DFT results

1. InSn [#123]: DFT-PBEsol density of states within about 0.2 eV of the Fermi energy 0.501 states/eV per atom, average electron speed at the Fermi level 10.86 10⁵ m/s